{"formula": "Li₂SnSTe₂", "sg": "P3m1", "xc": "PET-OMAD-S (machine-learned potential)", "lowest Γ-point phonon frequency excluding acoustic modes (imaginary reported as negative) [cm-1]": 52.42}
{"formula": "CaSrF2", "sg": "R-3m", "xc": "vdW-DF3-opt1", "average volume per atom [Å3/atom]": 21.6}
{"formula": "Cs₃Rb₃Zn₂HgTe₃", "sg": "Imm2", "xc": "r²SCAN", "average high-frequency dielectric constant": 5.655, "n_avg (long-wavelength limit, mean over directions)": 2.378}
{"formula": "Sc₃S₂ (scandium sulfide)", "sg": "R-3m", "xc": "r²SCAN", "average volume per atom [Å3/atom]": 19.6}
{"formula": "Ba₂AgCu intermetallic", "sg": "R3m", "xc": "MACE-MPA-0 (machine-learned potential)", "enthalpy of formation [eV atom⁻¹]": -0.14}
{"formula": "CdZnGeO4", "sg": "Imma", "xc": "revM11", "calculated band gap Eg [eV]": 7.95}
{"formula": "Ag3Au3H4F2", "sg": "Cm", "xc": "vdW-DF2", "CBM effective mass [m_e]": 0.39}
{"formula": "BaLiBSe₃", "sg": "C2/m", "case": "P = 6 GPa", "xc": "r²SCAN", "average volume per atom [Å3/atom]": 21.8}
{"formula": "Mg₄IrAgSn₂ intermetallic", "sg": "P-6m2", "xc": "PBEsol", "average volume per atom [Å3/atom]": 19.9}
{"formula": "Cu₂CoCrO₄ (copper cobalt chromium oxide)", "sg": "C2/m", "case": "-2.4% isotropic strain within the (001) plane", "xc": "PBEsol", "average volume per atom [Å3/atom]": 9.7}
{"formula": "Sr₄SnTe₅ (strontium tin telluride)", "sg": "I4/mmm", "case": "+0.75% uniaxial strain parallel to [001]", "xc": "PBEsol", "calculated band gap Eg [eV]": 0.81}
{"formula": "Mg₃PtPd₂ intermetallic", "sg": "P4/mmm", "xc": "r²SCAN", "remark": "doubtful", "density of states within about 0.2 eV of the Fermi energy [states/eV per atom]": 0.211}